Calculated properties

crystalline BiRh(O2CCF3)4, molecular crystal, Pna2₁ symmetry, Z = 4 per primitive cell | r²SCAN-D4//rev-vdW-DF2 (remark: the same calculation in rev-vdW-DF2 missed its lab check on differences between like compounds) | energy of sublimation in the static-lattice approximation 151.7 kJ mol⁻¹ | sublimation enthalpy at 298 K, estimated as the static lattice energy magnitude minus 2RT 146.7 kJ mol⁻¹ | D4 dispersion contribution to the static sublimation energy 78.6 kJ mol⁻¹
sublimation 1/2 In2(C8H15N2)2(Et)4(s) → InC12H25N2(g) (C8H15N2 has SMILES CCC(C)N=C1CCC[N-]1), molecular crystal, P21/c symmetry, primitive-cell Z = 2, hypothetical structure with the Al analogue as template | PBE0-D4//rev-vdW-DF2 (remark: the same calculation in rev-vdW-DF2 missed its lab check on differences between like compounds; the real compound may be bridged, and far less volatile) | energy of sublimation in the static-lattice approximation 109.8 kJ mol⁻¹ | sublimation enthalpy at 298 K, estimated as the static lattice energy magnitude minus 2RT 104.9 kJ mol⁻¹
solid Na(C10H20O5)(hfac) (C10H20O5 has SMILES C1COCCOCCOCCOCCO1), molecular solid, space group P-1, 2 f.u. per primitive cell, ordered approximation to the disordered crystal | r²SCAN+rVV10//rev-vdW-DF2 (remark: the same calculation in rev-vdW-DF2 missed its lab check on differences between like compounds) | energy of sublimation in the static-lattice approximation 168.5 kJ mol⁻¹ | sublimation enthalpy ΔH_sub at 298 K 162.0 kJ mol⁻¹
solid Fe(C17H29)(C7H19Si2) (C17H29 has SMILES CC(C)(C)c1cc(C(C)(C)C)[c-](C(C)(C)C)c1, C7H19Si2 has SMILES C[Si](C)(C)[CH-][Si](C)(C)C), molecular crystal, SG P21/c, 4 f.u./primitive cell | r²SCAN+rVV10//rev-vdW-DF2 (remark: the same calculation in rev-vdW-DF2 missed its lab check on differences between like compounds) | energy of sublimation in the static-lattice approximation 143.0 kJ mol⁻¹ | sublimation enthalpy at 298 K, estimated as the static lattice energy magnitude minus 2RT 138.1 kJ mol⁻¹
solid Fe(C6H8P)(C5H5) (C6H8P has SMILES PCc1cc[cH-]c1), molecular crystal, SG P21/c, 4 f.u./primitive cell | rev-vdW-DF2 (remark: this method missed its lab check on differences between like compounds; this functional's sublimation energies depend on the pseudopotentials) | energy of sublimation in the static-lattice approximation 97.1 kJ mol⁻¹ | sublimation enthalpy ΔH_sub at 298 K 92.3 kJ mol⁻¹ | rigid-molecule static sublimation energy (in-crystal molecular geometry) 98.1 kJ mol⁻¹ | monomer relaxation energy E(optimized) − E(crystal geometry) -1.0 kJ mol⁻¹
solid V(C11H16N)2 (C11H16N has SMILES CN1CCC(c2ccc[cH-]2)CC1), molecular crystal, space group P-1, 2 formula units per primitive cell | rev-vdW-DF2 (remark: this method missed its lab check on differences between like compounds; this functional's sublimation energies depend on the pseudopotentials) | energy of sublimation in the static-lattice approximation 155.8 kJ mol⁻¹ | sublimation enthalpy at 298 K, estimated as the static lattice energy magnitude minus 2RT 150.8 kJ mol⁻¹ | rigid-molecule static sublimation energy (in-crystal molecular geometry) 164.8 kJ mol⁻¹ | monomer relaxation energy E(optimized) − E(crystal geometry) -9.0 kJ mol⁻¹
solid Fe(C9H14P)(C5H5) (C9H14P has SMILES CC(C)(C)[PH+]=C1C=CC=C1), molecular crystal, space group P212121, 4 formula units per primitive cell | rev-vdW-DF2 (remark: this method missed its lab check on differences between like compounds; this functional's sublimation energies depend on the pseudopotentials) | energy of sublimation in the static-lattice approximation 108.1 kJ mol⁻¹ | sublimation enthalpy ΔH_sub at 298 K 103.1 kJ mol⁻¹ | rigid-molecule static sublimation energy (in-crystal molecular geometry) 109.6 kJ mol⁻¹ | monomer relaxation energy E(optimized) − E(crystal geometry) -1.5 kJ mol⁻¹
solid C12H36ClN2SbSi4 (SMILES C[Si](C)(C)[N]([Sb]([Cl])[N]([Si](C)(C)C)[Si](C)(C)C)[Si](C)(C)C), molecular crystal, SG P21/c, 4 f.u./primitive cell | r²SCAN+rVV10//rev-vdW-DF2 (remark: the same calculation in rev-vdW-DF2 missed its lab check on differences between like compounds) | energy of sublimation in the static-lattice approximation 121.7 kJ mol⁻¹ | sublimation enthalpy at 298 K, estimated as the static lattice energy magnitude minus 2RT 116.8 kJ mol⁻¹
sublimation Mg2(C9H21Si2)4(s) → Mg2(C9H21Si2)4(g) (C9H21Si2 has SMILES C[Si](C)(C)C=C[CH-][Si](C)(C)C), P21 molecular crystal, primitive cell of 2 formula units | rev-vdW-DF2 (remark: this method missed its lab check on differences between like compounds; this functional's sublimation energies depend on the pseudopotentials) | energy of sublimation in the static-lattice approximation 206.7 kJ mol⁻¹ | sublimation enthalpy at 298 K, estimated as the static lattice energy magnitude minus 2RT 201.7 kJ mol⁻¹ | rigid-molecule static sublimation energy (in-crystal molecular geometry) 224.4 kJ mol⁻¹ | monomer relaxation energy E(optimized) − E(crystal geometry) -17.7 kJ mol⁻¹
solid La(C13H28N3)(C5H5)2 (C13H28N3 has SMILES CC(C)N=C([N-]C(C)C)N(C(C)C)C(C)C), molecular crystal, P21/c symmetry, primitive-cell Z = 4, hypothetical structure with the Y analogue as template | r²SCAN+rVV10//rev-vdW-DF2 (remark: the same calculation in rev-vdW-DF2 missed its lab check on differences between like compounds) | energy of sublimation in the static-lattice approximation 147.9 kJ mol⁻¹ | sublimation enthalpy at 298 K, estimated as the static lattice energy magnitude minus 2RT 143.0 kJ mol⁻¹
solid Cr(C5Me5)(C6H10)(NO) (C6H10 has SMILES C=C(C)C(=C)C), molecular crystal, space group P21/c, 4 formula units per primitive cell | r²SCAN+rVV10//rev-vdW-DF2 (remark: the same calculation in rev-vdW-DF2 missed its lab check on differences between like compounds) | energy of sublimation in the static-lattice approximation 116.0 kJ mol⁻¹ | sublimation enthalpy at 298 K, estimated as the static lattice energy magnitude minus 2RT 111.1 kJ mol⁻¹
sublimation Al2(C9H14N2)2(Me)2(s) → Al2(C9H14N2)2(Me)2(g) (C9H14N2 has SMILES CC(C)(C)[N-]Cc1ccc[n-]1), molecular crystal, SG P21/c, 4 f.u./primitive cell | r²SCAN+rVV10//rev-vdW-DF2 (remark: the same calculation in rev-vdW-DF2 missed its lab check on differences between like compounds) | energy of sublimation in the static-lattice approximation 145.8 kJ mol⁻¹ | sublimation enthalpy at 298 K, estimated as the static lattice energy magnitude minus 2RT 140.8 kJ mol⁻¹
solid La(C13H28N3)3 (C13H28N3 has SMILES CC(C)N=C([N-]C(C)C)N(C(C)C)C(C)C), molecular crystal, P21/c symmetry, primitive-cell Z = 4, hypothetical structure with the Ce analogue as template | r²SCAN-D4//rev-vdW-DF2 (remark: the same calculation in rev-vdW-DF2 missed its lab check on differences between like compounds) | energy of sublimation in the static-lattice approximation 156.1 kJ mol⁻¹ | sublimation enthalpy at 298 K, estimated as the static lattice energy magnitude minus 2RT 151.1 kJ mol⁻¹ | D4 dispersion contribution to the static sublimation energy 124.1 kJ mol⁻¹